crystal, space group, case, theory, result
rhombohedral PtSnHfSe6, No. 146, at 4 GPa, HSE06+D3, volume 22.3 Å3/atom
tetragonal TlNa2PSe4, No. 121, -, HSE, theoretical direct band gap 2.867 eV
cubic Cu3MoS4, No. 215, -, HSE, largest local spin magnetic moment μ_spin 0.775 Bohr magnetons
rhombohedral PtCsF6, No. 166, -, PET-MAD-S 1.6 (machine-learned potential), wavenumber of the lowest-lying optical phonon at the Brillouin zone centre (negative if imaginary) -39.63 cm-1
monoclinic Cr2Ti2C3, No. 12, -, GGA-PBEsol, N(E) within ~0.2 eV of EF 0.660 states/eV per atom
orthorhombic Ni4PdCoPt2Si4, No. 38, +1% biaxial strain in the (001) plane, r²SCAN, "N(E) within ~0.4 eV of EF 0.355 states/eV per atom; E_strain 2.338 meV/atom; average in-plane normal stress (+ tensile, − compressive) 3.002 GPa"
tetragonal Zn6CuMn, No. 123, +3% biaxial strain in the (001) plane, GGA-PBEsol, total magnetic moment per atom 0.37 μ_B/atom
tetragonal neptunium hexaboride (NpB6), No. 123, -, PET-OMat-S (machine-learned potential), E_f -0.27 eV/atom